DFT results

According to DFT-LDA, SnGeTi2O6 (Pm) has a hole effective mass (harmonic mean over directions) of 1.835 mₑ.
According to r2SCAN+D3(BJ)-ATM, BeCdZn₂S₄ (#160) has a one-third of the trace of the high-frequency dielectric tensor of 5.365, a static refractive index n(0) averaged over directions of 2.316 and a birefringence (ne − no) of 0.052.
At the DFT (PBEsol) level, TiB₃N₄ (#6) (remark: without LO-TO splitting) shows a maximum zone-center phonon frequency (no LO-TO splitting) of 1238 1/cm.
At the HSE06 hybrid DFT level, ScCoRhSi₂ (#119) shows a computed energy band gap of 0.0 eV.
According to PET-OMat-S (machine-learned potential), CaYIr₄ (#216) has a bulk elastic modulus of 178 GPa.
At the PET-OMat-S (machine-learned potential) level, BaAuGaSn₂ (#107) shows a shear modulus (VRH average) of 20.00 GPa, a VRH-averaged elastic modulus E of 52.85 GPa, an elastic modulus C11 of 64.48 GPa, an elastic modulus C12 of 39.96 GPa, an elastic modulus C13 of 41.17 GPa and an elastic modulus C33 of 70.88 GPa.
At the r2SCAN meta-GGA level, K₂AuCuS₂ (#12) shows a lowest q = 0 optical phonon frequency ν_opt (minus sign if imaginary) of 40.02 1/cm, a one-third of the trace of the high-frequency dielectric tensor of 4.536 and a static refractive index n(0) averaged over directions of 2.130.
At the DFT-LDA level, Hg₂Ge₂P₃Sb (#5) (remark: doubtful: it includes the strain energy of another functional's geometry) shows an enthalpy of formation of 0.1 eV atom⁻¹.
At the r2SCAN meta-GGA level, ZrSc (#51) (1 + 1 superlattice) shows a dimensionless electron–phonon coupling λel-ph of 0.654 and an electronic mean free path ℓ at 300 K of 2.276 nm.
At the DFT (PBEsol) level, RbNa₂TaSe₄ (#121) (at 4 GPa) shows a volume per atom of 27 A^3/atom.
At the DFT (PBEsol) level, Cs₂MoOF₅ (#107) (-1.2% biaxial strain in the (001) plane) shows a lowest q = 0 optical phonon frequency ν_opt (minus sign if imaginary) of 43.36 1/cm.
According to HSE12, PtSe2 (Fd-3m) (on the lattice of PtS2) has a computed Eg (direct) of 1.531 eV.